DFT results

We ran DFT (r2SCAN) on RaP₂O₆ (#162) (on the lattice of RaAs2O6) and found that its lowest ω_opt(Γ) (< 0 if imaginary) is 78.66 cm^-1, its mean high-frequency relative permittivity is 3.193, its directionally averaged long-wavelength refractive index is 1.787 and its birefringence Δn (n_e − n_o) is -0.086.

When SrNiAgZn (R3m) is calculated with MACE-MPA-0 (machine-learned potential), the lowest ω_opt(Γ) (< 0 if imaginary) is 66.71 cm^-1.